Boltzmann equation in r2SCAN, with S's mass set to 79 predicts that niningerite (MgS) (temperature: 300, mass of: S, mass: 79.0) has a relative coherence contribution to the lattice thermal conductivity at room temperature (BTE, r2SCAN, one element's mass changed) of 0.68 %, a Γ_4ph/Γ_total of heat-carrying phonons at room temperature (r2SCAN, BTE, mass of one element changed) of 18.1 %, a phonon mean free path at 50% cumulative lattice thermal conductivity at room temperature (BTE, r2SCAN, one element's mass changed) of 71.5 nm, a BTE-calculated LTC along the a axis at room temperature using r2SCAN with one element assigned a different mass of 15.97 W m⁻¹ K⁻¹, a κ_l,b (300 K, BTE, r2SCAN, mass substitution on one element) of 15.97 W m⁻¹ K⁻¹ and a lattice thermal conductivity along the c axis at room temperature (BTE, r2SCAN, one element's mass modified) of 15.97 W m⁻¹ K⁻¹.